First-principles data

Mo4Si2CN (P-3m1) was studied in DFT (r2SCAN), where its calculated band gap E_g equals 0.00 eV.
Al5AsSb4 (I-4) (under 1.5 GPa) was studied in DFT-PBEsol, where its calculated band gap E_g equals 1.10 eV.